Computed values

Sc4Ir7As6 (Im-3m) by r²SCAN → formation energy -0.84 eV per atom
CaVSiO5 (Cc) by r2SCAN+U → maximum local magnetic moment 0.74 μB, saturation magnetisation μ_0M_s 0.00 T, energy by which FM order is favored over the best competing order -1 meV per magnetic atom
LaAuSn (F-43m) by PBE → cell volume per atom 28.6 Å^3/atom
aluminum antimonate (I41md) by PBE → D_calc 5.55 g/cm^3, energy relative to competing phases -98 meV/atom, cohesive energy (E_coh) 5.13 eV per atom
Rh3Al (Pm-3m) by r²SCAN → magnetic moment 0.00 Bohr magnetons per atom
SrAl2 (I41/amd) by r²SCAN → formation energy -0.24 eV per atom
K5Cu4O9 (Immm) by r²SCAN → energy relative to competing phases 85 meV/atom
LiTl2InF6 (Fm-3m) by HSE06 → calculated minimum direct band gap 5.28 eV, bandgap calculated with spin–orbit coupling (SOC) 5.11 eV, D_calc 6.97 g/cm^3, energy relative to competing phases 21 meV/atom
CsHfO2F (Pmma) by r2SCAN+rVV10 → cell volume per atom 15.5 Å^3/atom
BiHgOSF (P4/nmm) by optB86b-vdW → calculated band gap 0.00 eV
CrVO5 (Cc) by r2SCAN+U → magnetic moment 0.14 Bohr magnetons per atom
BaRuO4 (Cc) by r²SCAN → calculated band gap 1.20 eV
sodium tetrachloroberyllate (Cmcm) by PBE → cell volume per atom 24.1 Å^3/atom
MgC2O4 (P21/c) by PBE → cell volume per atom 10.8 Å^3/atom
Na2Fe3O4N (P21) by r²SCAN → cell volume per atom 12.9 Å^3/atom
YCu4Sn (F-43m) by r²SCAN → D_calc 8.15 g/cm^3, energy relative to competing phases 139 meV/atom, cohesive energy (E_coh) 4.02 eV per atom, electronic density of states at the Fermi level N(EF) 0.58 per eV per atom